Calculated properties

gaseous WCpH2, name: (cyclopentadienyl)dihydridotungsten; B2GP-PLYP-D3(BJ)//ωB97X-D3(BJ) (remark: not checked against measurements; a ground state's spin is unsure); vertical ionization energy 7.35 eV; adiabatic ionisation potential (AIP) 6.69 eV; vertical first electron affinity 0.93 eV; adiabatic electron affinity EA_ad 0.93 eV
gaseous TeMe, name: methyltellurium; PBE0-D3(BJ)//ωB97X-D3(BJ) (remark: not checked against measurements); vertical ionization energy 8.33 eV; adiabatic ionisation potential (AIP) 8.33 eV; vertical first electron affinity 1.59 eV; adiabatic electron affinity EA_ad 1.60 eV; vertical electron detachment energy of the anion 1.63 eV
gaseous SiMe(NC4H8), name: methyl(pyrrolidino)silicon; PBE0-D3(BJ)//ωB97X-D3(BJ) (remark: not checked against measurements); vertical ionization energy 7.68 eV; adiabatic ionisation potential (AIP) 7.27 eV
gaseous InHF, name: fluorohydridoindium; B2GP-PLYP-D3(BJ)//ωB97X-D3(BJ) (remark: not checked against measurements); vertical ionization energy 8.79 eV; adiabatic ionisation potential (AIP) 7.71 eV; vertical first electron affinity 1.60 eV; adiabatic electron affinity EA_ad 1.96 eV; vertical electron detachment energy of the anion 2.17 eV